First-principles data

Task: estimate the r²SCAN result for TiRuCu4 intermetallic (F-43m, no. 216) (with the lattice vectors of TiAgCu4).
Answer: calculated band gap 0.00 eV

Q: What does r²SCAN give for strontium silver germanide (SrAgGe3) (I4mm, no. 107) (remark: without LO-TO splitting)?
A: The highest-frequency Γ mode without LO–TO splitting is 208 cm-1.